Calculated properties

| compound | space group | case | theory | remark | result |
|---|---|---|---|---|---|
| Pd4Ca4Si3 | C2/c | r2SCAN-optimized geometry with lattice parameters b < c < a | LAK + Boltzmann transport with a constant mean free path | the same calculation in r2SCAN missed its lab check | ordinary Hall effect (OHE) coefficient averaged over orientations at 295 K (weak field, negative for electrons) 2.38 ×10⁻¹⁰ m³/C |
| aqueous half-reaction [MoCl5(H2O)] + e⁻ ⇌ [MoCl5(H2O)]⁻ | - | - | PBE0-D3(BJ)/SMD//B3LYP-D4 with no outer waters and a literature proton hydration energy | the same calculation in ωB97M-V/SMD missed its lab check; the method's mean absolute error on like measurements is 0.38 V | standard potential E° vs. SHE 1.56 V |
| Y adatom on free-standing graphene with a H-passivated six-atom pore (one ring missing), one H on each of the 6 rim atoms | - | landing site, 72 atoms in the sheet supercell | r²SCAN+rVV10 | - | work function on the side with the atom 3.60 eV |
| the reaction Ta(CH3O)2(NH)* → Ta(CH3O)(NH)* + CH3O* on N-terminated ε-TaN(10-11) | - | - | RPBE//rev-vdW-DF2 | this method puts whole depositions too far uphill | reaction energy at infinite separation of the adsorbed species 0.05 eV |
| SnNi2Hf2 | P42/mnm | geometry optimized at the r²SCAN level | DFT (PBEsol) | - | G/A (ballistic) across (001) 0.353 ×10¹⁵ S/m²; G/A (ballistic) across (100) 0.245 ×10¹⁵ S/m²; G/A (ballistic) across (110) 0.236 ×10¹⁵ S/m²; G/A (ballistic) across (101) 0.315 ×10¹⁵ S/m²; G/A (ballistic) across (111) 0.299 ×10¹⁵ S/m² |
| Ir(111)-(2×2) with 0.25 ML of O in fcc sites | - | Mo atom (bonded to 6 F, and to O of the surface) of intact adsorbed MoF6, adsorption density 0.98 nm⁻² | RPBE ΔSCF on r²SCAN+rVV10 geometries | its lab check passed, but had no case like this; partly dissociated, with a bond stretched by over 18%; its calibration, in a metal, may not carry over; a bond of the surface opens; less sure for a transition metal in a compound | molybdenum 3d5/2 electron binding energy below the Fermi level after calibration against a single experimental peak 231.45 eV |
| diamond cubic Si | - | Sn interstitial (Sn_i), in the lowest-energy configuration along its migration path | HSE06 hybrid DFT | the same calculation in r2SCAN missed its lab check | defect relaxation volume in charge state +2 at EF = E_VBM 23.7 Å^3; relaxation volume for q = +2, EF at the CBM 18.0 Å^3 |
| SnTi2C MAX phase | - | geometry optimized at the r²SCAN level | LAK | - | ρ₀λ product along a (constant mean free path approximation) 10.3 ×10⁻¹⁶ Ω m²; ρλ along the c axis at constant λ 26.8 ×10⁻¹⁶ Ω m²; resistivity times electron mean free path (same λ for all states, from the directional mean of the conductivity) 13.0 ×10⁻¹⁶ Ω m² |
| β-Si3N4(0001) with surface group densities of 6.0 nm⁻² (OH) and 6.0 nm⁻² (NH) | - | bis(ethylcyclopentadienyl)ruthenium adsorbed on a full inhibitor layer of (dimethylamino)trimethylsilane (bound by SiMe3(NMe2) + H* → SiC3H9* + C2H7N; 2.0 per nm²), 1.50 nm² surface unit cell | r²SCAN+rVV10 | not checked against measurements; the slab has a lower form | molecular adsorption energy (negative if bound) -0.64 eV |
| MoSi2 | I4/mmm | C11b-type structure, fully relaxed shear deformation in the (010)[100] system | r2SCAN meta-GGA | past the first instability in r2SCAN | true shear stress τ at γ = 17.5% 29.7 GPa; true shear stress τ at γ = 21% 32.7 GPa; true shear stress τ at γ = 24.5% 34.5 GPa; true shear stress τ at γ = 28% 35.2 GPa; true shear stress τ at γ = 31.5% 34.7 GPa; true shear stress τ at γ = 35% 30.8 GPa |
| freestanding HfO2 membrane with (111) faces and 2 cation layers, derived from the polar oIII polymorph (Pca2_1) | - | polar c axis, OH⁻ groups added to the positive face and H⁺ ions to the negative face, 1 of each per 45 Å² surface cell | LDA on r²SCAN+rVV10 geometries | not checked against measurements; sensitive to the arrangement of H | vacuum level step across the film (positive-polarization side minus negative-polarization side) 0.71 eV |
| gaseous CF3CHF | - | name: 1,2,2,2-tetrafluoroethyl radical | binary-encounter-Bethe (BEB) theory on Hartree-Fock orbitals with an ωB97M-V threshold | - | maximum total electron-impact ionization cross section 6.91 Å² |
| amorphous ZrF4 | - | reaction Zr* + 4 F* + 3 CH4(g) → Zr vacancy + ZrF(CH3)3(g) + 3 HF(g) at a top Zr atom (originally bonded to 6 F), surface unit cell of 1.39 nm² | HSE06-D3(BJ)//r²SCAN+rVV10 | r2SCAN+rVV10 missed its lab check on which materials etch; one site of one small amorphous model | ΔE_rxn per atom removed (overall reaction) 9.80 eV |
| subsurface interstitial N under the Al(111) surface | - | 2.0 N atoms/nm², most stable site 2.15 to 4.3 Å deep | rev-vdW-DF2 | - | height h of N above the top atoms of the bare surface -2.94 Å; distance between N and the closest Al atom 1.88 Å; N Bader charge -2.40 e |
| gas-phase dissociative ionization e⁻ + Ti(SiH3)(OMe)3 → Ti(OMe)3⁺ + SiH3 + 2 e⁻ | - | - | PBE0-D3(BJ)//ωB97X-D3(BJ) | not checked against measurements | reaction threshold energy from thermochemistry at 0 K 8.63 eV |
| the gas-phase dissociative ionization e⁻ + GaBr3(thf) → GaBr2(thf)⁺ + Br + 2 e⁻ | - | thf: tetrahydrofuran | PBE0-D3(BJ)//ωB97X-D3(BJ) | not checked against measurements | reaction threshold energy from thermochemistry at 0 K 10.02 eV |
| gas-phase reaction CH3C(O)OH + Si(OCH3)(OSiH3)3 → Si(OH)(OSiH3)3 + CH3OC(CH3)O | - | second reactant: a molecular model of a methoxy group; surface modeled: silica | r²SCAN-D4//ωB97X-D3(BJ) | not checked against measurements | ΔH_rxn at 298 K -12.3 kJ mol⁻¹ |
| amorphous InGaZnO4 of low density (4.75 g/cm³) | - | O atom (bonded to 2 In and 1 Ga; 3.41 Å from the defect) at an O vacancy holding two H (charge 0; as two H on metals; the missing O was bonded to 1 Ga and 2 Zn; nearest metals Ga at 1.8 Å, Zn at 2.0 Å, Zn at 2.8 Å, In at 2.9 Å and Ga at 3.7 Å) | r2SCAN meta-GGA | not checked against measurements; a learned potential made the glass; with the core hole its sign may differ | initial-state O 1s core-level shift (CLS) from the mean O binding energy in the defect-free film 0.16 eV; O 1s binding energy shift in the initial-state approximation, relative to the same atom without the defect -0.09 eV |
| methylated a-SiO2 representing SiOCH, with surface densities of 2.8 nm⁻² for Si-CH3 and 1.4 nm⁻² for OH | - | reaction OH* + PhSH → SPh* + H2O (PhSH = benzenethiol), 1.45 nm² surface unit cell | ωB97M-V//r²SCAN+rVV10 | not checked against measurements; one patch of a glass that a learned potential made; the slab may have a lower form | reaction energy to the adsorbed products, relative to the separated reactants 0.12 eV; reaction energy including product desorption, relative to the separated reactants 0.46 eV; net reaction energy with reactants and products at infinite separation and the surface annealed 0.22 eV; desorption energy E_des of the gas-phase product 0.34 eV |
| transition state of the gas-phase reaction MoOCl4 + Si(NH2)(OSiH3)3 → MoO(NHSi(OSiH3)3)Cl3 + HCl | - | singlet path; second reactant: a molecular model of an amino group on oxide; surface modeled: silicon oxynitride | ωB97X-D3(BJ) | - | imaginary frequency magnitude 526 cm-1; sum of Hirshfeld atomic charges Σq over the fragment from reactant 1 0.10 e |
| Mg-doped wurtzite ZnO with Mg on 33.3% of cation sites | - | (0001) film, +2% epitaxial strain, one Zn32Mg16O48 SQS supercell, single-domain state | DFT-LDA | the same calculation in r2SCAN+rVV10 missed its lab check | piezoelectric strain coefficient d33,f of a clamped thin film, normal to the film plane 12.07 pm/V |
| the gas-phase dissociative electron attachment e⁻ + MoCpCl2 → MoCl2⁻ + Cp | - | - | ωB97M-V//ωB97X-D3(BJ) | not checked against measurements | reaction threshold energy from thermochemistry at 0 K 1.44 eV |
| TiN(001)/wz-Al0.67Sc0.33N(0001)/TiN(001) stack in short circuit | - | idealized single-domain stack with sharp interfaces, film of 8 cation planes with minority cations ordered in zigzag chains, its in-plane lattice imposed on TiN (NaCl prototype) | r²SCAN+rVV10 | not checked against measurements; the electrode is strained by up to 5.6%; a band edge is near the Fermi level in r2SCAN+rVV10, so carriers may spill into the film | normalized out-of-plane polarization P/P_bulk in the middle of the film 93 % |
| surface decomposition of AlBrCl* to AlBr* + Cl* on the Al termination of Al3Ti(110) | - | - | harmonic transition-state theory on rev-vdW-DF2 | this method missed its lab check on barriers | log10 k_fwd (s⁻¹) at 200 °C 8.5; log10 k_fwd (s⁻¹) at 300 °C 9.2; log10 k_fwd (s⁻¹) at 400 °C 9.7; log10(k_rev/s⁻¹) at 300 °C, per site at unit coverages 12.3 |